{"formula": "Na₃SbS₄", "sg": "P4̄3m", "xc": "r2SCAN", "lowest optical phonon frequency at Γ (imaginary shown as negative) [cm⁻¹]": 62.31}